Simulation summary

Q: What does r2SCAN+rVV10 give for a neutral Sb vacancy in In3AlSb4 (I-42m) (Sb-rich)?
A: The E_f is 2.90 eV.

Task: estimate the r2SCAN result for a neutral Ga monovacancy in LaPd₂Ga (Pnma) (in the gallium-rich limit).
Answer: E_f 2.02 eV